{"formula": "initially bare W(110), after adsorbing 3.5 Cl per nm²", "case": "removal of one surface atom as W(g), 0.85 nm² cell", "xc": "r²SCAN+rVV10", "remark": "not checked against measurements; an upper bound", "energy cost of removal at the easiest site found, with any ligands abstracted from the surface [eV]": 9.43}
{"formula": "anatase TiO2 with 4 Te for Ti in 8 formula units", "case": "one quasi-random cell, stress-free, space group P1, the ideal anatase cell's axes a ≤ b", "xc": "LDA", "remark": "not checked against measurements; the anatase cell is partly reconstructed; functionals give different forms of the anatase cell; the cell is polar, so this may be a frozen ferroelectric's response; includes local shifts around the defects", "P_ion (formal charges) [μC/cm2]": 31.1}
{"formula": "diamond cubic Si", "sg": "No. 227", "case": "substitutional Ag atom, charge 0, spin 1/2, about Cs symmetry, nucleus: Si with 4 Si at 2.35 to 2.36 Å, 3.78 Å from the atom with the most spin, mean of 4 alike", "xc": "HSE06", "remark": "not the lowest state that a search found; not HSE06's ground state; may be spin-contaminated; sensitive to the k-mesh; rough, as it's sensitive to the k-mesh; the isotropic part lacks core polarization", "smallest-magnitude principal value of the ²⁹Si hyperfine tensor [MHz]": -15.8, "middle principal silicon-29 HFC value by magnitude [MHz]": -16.4, "²⁹Si A-tensor eigenvalue of greatest magnitude [MHz]": -29.5}
{"formula": "Mo", "sg": "Im-3m", "case": "free-standing 0.6 nm diameter [111] nanowire, 5 atoms per repeat", "xc": "r2SCAN", "mean change in bond length after relaxation, relative to the as-cut structure [%]": -5.0, "maximum internuclear distance across the wire [Å]": 4.6}
{"formula": "WF6 adsorbed on bare Pt(111)", "case": "coverage 0.94 per nm², intact", "xc": "rev-vdW-DF2", "remark": "the same calculation in r2SCAN+rVV10 missed its lab check", "adsorption energy, defined as E(adsorbate/surface) − E(surface) − E(free adsorbate) [eV]": -0.27}
{"formula": "the gas-phase reaction GeH3(vinyl) → GeH3 + vinyl", "xc": "PBE0-D3(BJ)", "remark": "not checked against measurements", "enthalpy of bond dissociation at 298 K [kJ mol⁻¹]": 347.0, "ΔS of reaction at T = 298 K and p = 1 bar [J/(mol K)]": 164}
{"formula": "clean NiO(100)", "case": "reaction Ni* + SiCl4(g) → [1 Si in Ni's place, with 2 Cl adsorbed]* + NiCl2(g) at a top Ni atom (originally bonded to 5 O), surface unit cell of 1.38 nm²", "xc": "RPBE//r²SCAN+rVV10", "remark": "not checked against measurements", "reaction energy of the conversion [eV]": -0.57}
{"formula": "Mo2N", "sg": "I41/amd", "case": "Si on N's site, rich limits set by the pure elements or spontaneous vacancies, ignoring other compounds", "xc": "r2SCAN", "remark": "not checked against measurements; the host's order may not be its lowest; the perfect host can distort, which makes this less sure", "heat of solution of bulk silicon at the Mo-rich limit [eV]": 3.75, "heat of solution of bulk silicon at the N-rich limit [eV]": 3.79}
{"formula": "polar Pca2_1 Hf0.5Zr0.5O2(001) slab between the (111) faces of two tungsten electrodes shorted together", "case": "8 cation planes thick, ordered alloy, bcc W strained to fit the film, abrupt single-domain model, polarization counted from cubic fluorite, planes counted from the interface that the polarization points away from", "xc": "r²SCAN+rVV10", "remark": "not checked against measurements; the electrode is strained by up to 6.7%", "out-of-plane polar cation–anion displacement in cation layer 2 [Å]": 0.31, "out-of-plane polar cation–anion displacement in cation layer 3 [Å]": 0.32, "out-of-plane polar cation–anion displacement in cation layer 4 [Å]": 0.33, "out-of-plane polar cation–anion displacement in cation layer 5 [Å]": 0.33, "out-of-plane polar cation–anion displacement in cation layer 6 [Å]": 0.34, "out-of-plane polar cation–anion displacement in cation layer 7 [Å]": 0.35}
{"formula": "gaseous HfFCl", "case": "name: chlorofluorohafnium", "xc": "ωB97M-V without VV10//ωB97X-D3(BJ)", "μ_tot [D]": 0.96}
{"formula": "ordered Hf0.5Zr0.5O2", "sg": "No. 7", "case": "defect pair of interstitial H and interstitial O, polar orthorhombic phase, Hf and Zr in alternate (001) planes, charge -1, at a 3-fold site of O, C1 symmetry, local vibrational mode: the 2nd highest of 3 found about its light atoms, a bend or wag of H across its bond to O", "xc": "HSE06 at r²SCAN's lattice", "remark": "further local modes may be missing", "harmonic frequency [cm^-1]": 1101}
{"formula": "InGaZnO4", "sg": "No. 10", "case": "Re on the Ga site, Ga and Zn ordered in rows, charge +3, spin 1/2, about Cs symmetry, nucleus: In with 6 O at 2.11 to 2.36 Å, 3.72 Å from the atom with the most spin, mean of 2 alike", "xc": "DD-PBE0 on HSE06 geometries", "remark": "the isotropic part lacks core polarization", "isotropic hyperfine coupling constant a_iso for ¹¹⁵In [MHz]": 11.0, "axial component of the ¹¹⁵In hyperfine tensor, (A∥ − a_iso)/2 [MHz]": 1.20}
{"formula": "β-Si3N4", "case": "defect pair of Ge on the Si site and a missing N atom, at the N site with 3 Si neighbors (average distance 1.73 Å), spin moment 0 μB in the +1 charge state and 1 μB in the 0 charge state, with the +1 charge state in a metastable structure", "xc": "DD-r²SCAN + one-dimensional multiphonon theory with HSE06 coupling", "remark": "such values missed their lab check badly, and real capture can be far faster", "direct MPE hole capture cross section at room temperature (initial charge 0) [cm²]": 8.3e-24}
{"formula": "neutral Li atom interacting with a neutral Pt atom in vacuum", "case": "lowest-energy electronic solution found, vs. two non-interacting atoms", "xc": "scalar-relativistic CCSD(T)", "remark": "not checked against measurements", "V(r = 0.4 Å) [eV]": 727.2, "V(r = 0.45 Å) [eV]": 519.4, "V(r = 0.5 Å) [eV]": 378.1, "V(r = 0.6 Å) [eV]": 210.8}
{"formula": "product complex for the gas-phase ligand-exchange reaction MoO2F2 + Al(CH3)3 → MoO2(CH3)F + Al(CH3)2F", "case": "in the singlet electronic state", "xc": "PBE0-D3(BJ)//ωB97X-D3(BJ)", "remark": "not checked against measurements", "ΔH(298 K) relative to separated reactants [kJ mol⁻¹]": -182.6}
{"formula": "CO adsorbed on CO-covered Ru(10-15) (initial coverage 8.9 per nm²)", "case": "1.35 nm² surface supercell", "xc": "optB88-vdW//rev-vdW-DF2", "remark": "the same calculation in rev-vdW-DF2 missed its lab check on clean surfaces; the layer rearranges into a higher form than its reference, and a lower one may exist; the search may have missed a lower arrangement of the layer", "energy of adsorption (negative = exothermic) [eV]": -1.50, "change in adsorption energy relative to the clean surface (positive = weaker binding) [eV]": 0.53}